HSE06 on r²SCAN geometries run on indium gallium oxide (amorphous, 1 In per 2 Ga), H atom (neighbours Ga at 1.55 Å (which has 3 O); nearest O at 2.48 and 2.69 Å) at an O vacancy holding two H (charge 0; as two H on metals; the missing O was bonded to 3 Ga; nearest metals Ga at 1.9 Å, Ga at 2.3 Å, Ga at 2.7 Å, Ga at 3.0 Å and Ga at 3.3 Å) (remark: such values missed their lab check, which had only other elements; a learned potential made the glass; includes a lasting rearrangement of the glass) finished: ²H quadrupole coupling constant C_Q = 0.080 MHz, EFG asymmetry parameter η = 0.06
LAK on r²SCAN geometries run on amorphous In-Ga oxide (In:Ga = 1:1), H atom (of a hydroxyl; nearest O at 0.972 and 2.08 Å; its O has In at 2.17 Å (which has 6 O), In at 2.40 Å (5 O), In at 2.47 Å (6 O)) at an O vacancy holding two H (charge +2; as one H on metal and a hydroxyl; the missing O was bonded to 2 In and 1 Ga; nearest metals Ga at 1.8 Å, In at 2.3 Å, In at 2.9 Å, In at 3.7 Å and Ga at 3.7 Å) (remark: such values missed their lab check, which had only other elements; a learned potential made the glass) finished: ²H quadrupole coupling constant C_Q = 0.277 MHz, EFG asymmetry parameter η = 0.03
LAK on r²SCAN geometries run on amorphous In-Ga oxide (In:Ga = 1:5), H atom (neighbours Ga at 1.57 Å (which has 3 O), Ga at 2.03 Å (3 O); nearest O at 2.50 and 2.59 Å) at an O vacancy holding one H (charge -1; as H on metal; the missing O was bonded to 3 Ga; nearest metals Ga at 1.4 Å, Ga at 1.9 Å, Ga at 2.0 Å, Ga at 3.2 Å and Ga at 3.5 Å) (remark: such values missed their lab check, which had only other elements; a learned potential made the glass; metals trap two of the electrons, and in HSE06 such forms are almost never as stable as charge +1) finished: ²H quadrupole coupling constant C_Q = 0.073 MHz, EFG asymmetry parameter η = 0.36
HSE06 on r²SCAN geometries run on amorphous In-Zn oxide (In:Zn = 1:2), H atom (neighbours Zn at 1.57 Å (which has 3 O), In at 1.91 Å (6 O), Zn at 2.12 Å (4 O); nearest O at 2.28 and 2.47 Å) at interstitial H (charge -1; as H on metal; nearest metals Zn at 1.6 Å, In at 1.9 Å, Zn at 2.1 Å, Zn at 2.6 Å and Zn at 3.2 Å) (remark: such values missed their lab check, which had only other elements; a learned potential made the glass; usually not the lowest form at this charge) finished: ²H quadrupole coupling constant C_Q = 0.086 MHz, EFG asymmetry parameter η = 0.19
DFT (r2SCAN) run on gallium zinc oxide (amorphous, 1 Ga per 5 Zn), H atom (neighbours Zn at 1.74 Å (which has 4 O), Zn at 1.76 Å (4 O); nearest O at 2.64 and 2.65 Å) at an O vacancy with one H 2.3 Å away (charge -1; as H on metal; the missing O was bonded to 2 Ga and 1 Zn; the metals nearest to the vacant site are Ga at 1.6 Å, Ga at 1.8 Å, Zn at 2.5 Å, Zn at 2.9 Å and Zn at 3.3 Å) (remark: such values missed their lab check, which had only other elements; a learned potential made the glass; metals trap two of the electrons, and in HSE06 such forms are almost never as stable as charge +1) finished: ²H quadrupole coupling constant C_Q = 0.061 MHz, EFG asymmetry parameter η = 0.08
LAK on r²SCAN geometries run on gallium zinc oxide (amorphous, 1 Ga per 2 Zn), H atom (neighbours Zn at 1.64 Å (which has 4 O), Zn at 1.66 Å (3 O); nearest O at 2.58 and 2.62 Å) at interstitial H (charge -1; as H on metal; nearest metals Zn at 1.6 Å, Zn at 1.7 Å, Zn at 2.3 Å, Zn at 2.5 Å and Ga at 2.9 Å) (remark: such values missed their lab check, which had only other elements; a learned potential made the glass; usually not the lowest form at this charge) finished: ²H quadrupole coupling constant C_Q = 0.074 MHz, EFG asymmetry parameter η = 0.32
LAK on r²SCAN geometries run on low-density amorphous InGaZnO4 (4.75 g/cm³), H atom (neighbours Zn at 1.82 Å (which has 3 O), Zn at 1.87 Å (3 O), In at 1.97 Å (5 O); nearest O at 2.70 and 2.73 Å) at an O vacancy holding two H (charge 0; as two H on metals; the missing O was bonded to 1 In and 3 Zn; nearest metals Zn at 1.8 Å, In at 1.9 Å, Zn at 2.0 Å, Zn at 3.2 Å and Zn at 3.2 Å) (remark: such values missed their lab check, which had only other elements; a learned potential made the glass; includes a lasting rearrangement of the glass) finished: ²H quadrupole coupling constant C_Q = -0.042 MHz, EFG asymmetry parameter η = 0.81
DFT (r2SCAN) run on amorphous In-Ga oxide (In:Ga = 2:1), H atom (neighbours Ga at 1.56 Å (which has 4 O), In at 2.09 Å (5 O); nearest O at 2.45 and 2.45 Å) at interstitial H (charge -1; as H on metal; nearest metals Ga at 1.6 Å, In at 2.1 Å, Ga at 3.0 Å, Ga at 3.1 Å and Ga at 3.4 Å) (remark: such values missed their lab check, which had only other elements; a learned potential made the glass; usually not the lowest form at this charge) finished: ²H quadrupole coupling constant C_Q = 0.095 MHz, EFG asymmetry parameter η = 0.08
HSE06 on r²SCAN geometries run on gallium zinc oxide (amorphous, 2 Ga per 1 Zn), H atom (neighbours Ga at 1.59 Å (which has 4 O); nearest O at 2.54 and 2.71 Å) at interstitial H (charge -1; as H on metal; nearest metals Ga at 1.6 Å, Zn at 2.5 Å, Zn at 3.0 Å, Zn at 3.1 Å and Zn at 3.2 Å) (remark: such values missed their lab check, which had only other elements; a learned potential made the glass; usually not the lowest form at this charge) finished: ²H quadrupole coupling constant C_Q = 0.067 MHz, EFG asymmetry parameter η = 0.08
HSE06 on r²SCAN geometries run on amorphous In-Ga-Zn oxide (In:Ga:Zn = 1:3:6), H atom (of a hydroxyl; nearest O at 0.979 and 1.97 Å; its O has Zn at 1.96 Å (which has 4 O), Zn at 2.00 Å (4 O), Zn at 2.21 Å (4 O)) at interstitial H (charge +1; as a hydroxyl; nearest metals Zn at 2.4 Å, Zn at 2.4 Å, Zn at 2.6 Å, Ga at 2.8 Å and Zn at 2.8 Å) (remark: such values missed their lab check, which had only other elements; a learned potential made the glass; includes a lasting rearrangement of the glass) finished: ²H quadrupole coupling constant C_Q = 0.257 MHz, EFG asymmetry parameter η = 0.05
LAK on r²SCAN geometries run on indium zinc oxide (amorphous, 5 In per 1 Zn), H atom (of a hydroxyl; nearest O at 0.972 and 2.17 Å; its O has Zn at 2.06 Å (which has 4 O), In at 2.21 Å (5 O), In at 2.46 Å (6 O)) at an O vacancy holding two H (charge +2; as one H on metal and a hydroxyl; the missing O was bonded to 3 In; nearest metals In at 2.0 Å, In at 2.1 Å, In at 2.3 Å, Zn at 3.4 Å and In at 3.6 Å) (remark: such values missed their lab check, which had only other elements; a learned potential made the glass) finished: ²H quadrupole coupling constant C_Q = 0.281 MHz, EFG asymmetry parameter η = 0.06
DFT (r2SCAN) run on amorphous phase of In-Ga-Zn-O with 1:2:1 cation stoichiometry, H atom (of a hydroxyl; nearest O at 0.970 and 2.19 Å; its O has Ga at 1.93 Å (which has 5 O), Ga at 1.94 Å (4 O)) at interstitial H (charge +1; as a hydroxyl; nearest metals Ga at 2.5 Å, Ga at 2.5 Å, Zn at 2.9 Å, In at 3.0 Å and In at 3.9 Å) (remark: such values missed their lab check, which had only other elements; a learned potential made the glass) finished: ²H quadrupole coupling constant C_Q = 0.283 MHz, EFG asymmetry parameter η = 0.09